DFT results

## CdI2-type SnSe2, +3.38% shear deformation between [11-20] and [0001]
rVV10 results
remark: doubtful: it relaxed to a cell whose proportions differ from the given one's by over 8%; without LO-TO splitting
top zone-centre optical mode: 221 cm-1

## 4H-Ge (P6_3/mmc), -2.4% uniaxial deformation along [11-20]
GFN1-xTB (tight binding) results
remark: without LO-TO splitting
top zone-centre optical mode: 239 cm-1
experiment: unstrained Ge (diamond, Fd-3m): highest zone-centre phonon = 300.6 cm⁻¹ (Raman)

## Zn2AuMgSe4 (I-42m), +2.4% equibiaxial strain in (001)
PET-OMAD-S (machine-learned potential) results
remark: without LO-TO splitting
top zone-centre optical mode: 288 cm-1

## SnGe5Se5Te (P3m1), at a pressure of 1 GPa
DFT-HSE06 results
remark: without LO-TO splitting
top zone-centre optical mode: 207 cm-1